DFT results

r2SCAN+rVV10 run on TiTaNb2Mo4 in R-3m, at the lattice parameters of TiTaW2Mo4 finished: density of states within about 0.2 eV of the Fermi level = 0.875 states/eV per atom
PBEsol run on Ag2PbS2Te in Imm2 finished: density of states within about 0.2 eV of the Fermi level = 0.236 states/eV per atom, shear modulus (Hill average) = 11.43 GPa, Young's modulus (Hill average) = 31.95 GPa, Poisson's ratio (Hill average) = 0.398, longitudinal speed of sound in a polycrystal = 3.268 km/s, transverse speed of sound in a polycrystal = 1.348 km/s
PBEsol run on TiZr2Mo in Fm-3m finished: density of states within about 0.2 eV of the Fermi level = 1.934 states/eV per atom, mean Fermi velocity = 3.417 10⁵ m/s, shear modulus (Hill average) = 21.02 GPa, Young's modulus (Hill average) = 59.85 GPa, elastic constant C11 = 161.6 GPa, elastic constant C12 = 115.0 GPa
BEEF-vdW run on A15 V3Pd finished: density of states within about 0.2 eV of the Fermi level = 1.673 states/eV per atom
PBEsol run on BaIrSnO6 in P312, at the lattice parameters of BaIrGeO6 finished: density of states within about 0.2 eV of the Fermi level = 0.397 states/eV per atom, spin polarisation near the Fermi level = 43.99 %, largest spin moment on one atom = 1.127 μB
r2SCAN run on Hf2ZrN in Cmmm finished: density of states within about 0.2 eV of the Fermi level = 0.417 states/eV per atom, mean Fermi velocity = 4.273 10⁵ m/s
PBEsol run on BaPd2Zn in R-3m finished: density of states within about 0.2 eV of the Fermi level = 0.382 states/eV per atom, mean Fermi velocity = 6.463 10⁵ m/s, shear modulus (Hill average) = 24.55 GPa, Young's modulus (Hill average) = 63.92 GPa, elastic constant C11 = 111.3 GPa, elastic constant C12 = 35.92 GPa
r2SCAN run on RbAgAsCl6 in C2, on the lattice of KAgAsCl6 (remark: doubtful: the average over energy may be far from the value at the Fermi level itself, and can even change the other way) finished: density of states within about 0.2 eV of the Fermi level = 0.555 states/eV per atom
AM05 run on LaYRhPd in Amm2, at the lattice parameters of LaYRhNi finished: density of states within about 0.2 eV of the Fermi level = 0.593 states/eV per atom, mean Fermi velocity = 4.712 10⁵ m/s
r2SCAN+SOC run on BaRh3Al2 in P6/mmm finished: density of states within about 0.2 eV of the Fermi level = 0.363 states/eV per atom
PBEsol run on beta1-Cu3Al in Fm-3m, -1% uniaxial strain along [001] finished: density of states within about 0.2 eV of the Fermi level = 0.266 states/eV per atom, mean Fermi velocity = 11.76 10⁵ m/s
HSE12s run on CaSc2Ni3 in P4/mmm finished: density of states within about 0.2 eV of the Fermi level = 0.551 states/eV per atom